Simulation summary

According to ωB97M-V/SMD//B3LYP-D4 with 12 explicit outer waters, the reaction [Ca(H₂O)₈]²⁺ + C₂H₆O₇P₂²⁻ ⇌ [Ca(C₂H₆O₇P₂)(H₂O)₅] + 3 H₂O in aqueous solution (ligand, in any protonation state: 1-hydroxyethane-1,1-diphosphonate) (remark: this method missed its lab check; the method's mean absolute error on like measurements is 1.8 log units) has a log stability constant (log₁₀ K) at 25 °C of 6.1 and a ΔG°_rxn(25 °C) of -34.8 kJ mol⁻¹.